First-principles data

Q: What does DFT-PBEsol give for Zr4Co (space group Ibam)?
A: The average volume per atom is 19.8 A^3/atom.

Q: What does r2SCAN+D3(BJ) give for AgSeO3 (space group P-1)?
A: The average volume per atom is 15.9 A^3/atom.

Q: What does SevenNet-0 (machine-learned potential) give for Si2GeO6 (space group Cm)?
A: The average volume per atom is 9.0 A^3/atom.

Q: What does DFT-PBEsol give for BaSr3Ir8Cu2Sb6 (space group Fmm2)?
A: The average volume per atom is 20.7 A^3/atom.

Task: estimate the DFT-PBEsol result for Mg2HfGeO6 (space group R3).
Answer: average volume per atom 10.6 A^3/atom

Task: estimate the DFT-HSE06 result for Ag4Sn (space group I4/m).
Answer: average volume per atom 18.8 A^3/atom

Q: What does rVV10 give for Ag2TeI6 (space group R-3)?
A: The average volume per atom is 36.0 A^3/atom.

Task: estimate the MACE-MPA-0 (machine-learned potential) result for CaNbIr2Zn (space group F222).
Answer: average volume per atom 19.4 A^3/atom